LAK on r2SCAN geometries gives an O atom (neighbours Ga at 1.91 Å (which has 4 O), Zn at 1.92 Å (4 O), Ga at 1.94 Å (4 O), Zn at 2.43 Å (4 O); 2.71 Å from the defect) at an O vacancy (charge +2; the missing O was bonded to 2 In and 2 Zn; nearest metals In at 2.0 Å, Zn at 2.2 Å, Zn at 2.3 Å, Ga at 3.4 Å and Ga at 3.8 Å) in amorphous InGaZnO4 of low density (5.24 g/cm³) (remark: such values missed their lab check; a learned potential made the glass; includes a lasting rearrangement of the glass) a ¹⁷O quadrupole coupling constant (C_Q) of 3.69 MHz and a η (EFG) of 0.11. PBEsol predicts that Lu-substituted wurtzite AlN (4.17% cation-site substitution) (stress-free, one quasi-random Al46Lu2N48 cell) (remark: not checked against measurements) has a lattice constant a of 3.137 Å and a c-axis lattice constant of 5.004 Å. r2SCAN+rVV10 gives a 6-atom Rh cluster on a free monolayer of MoS2, with one top S in 16 missing (lowest heaped or upright form) (remark: the program warned about an electronic state) a minimum Rh-Rh interatomic distance in the cluster of 2.43 Å, a d_min(S_surf) of 2.29 Å, a net Bader charge of the cluster of 0.46 e, a Hirshfeld net spin population N↑ − N↓ of the cluster of 5.9 Bohr magnetons and an E_adh (vs. isolated cluster at its as-adsorbed geometry, positive if bound) of 8.06 eV. HSE06+rVV10 on r2SCAN+rVV10 geometries gives one Mo atom on free-standing monolayer h-BN with a single B vacancy (where it lands, in a periodic sheet of 71 atoms) a HOMO energy relative to the vacuum level on the atom's side of -4.88 eV and a LUMO level, with the atom-side vacuum level as zero of -1.81 eV.